Compound & Space group & Case & Method & Electron work function [eV] \\
\hline
Ti5V3C2N2 & Cm & (010) surface, 3.4 Å film & LDA & 3.2 \\
Ba1 In1 Pt2 & R-3m & (11-20) facet, slab thickness = 9.3 Å & MVS & 3.4 \\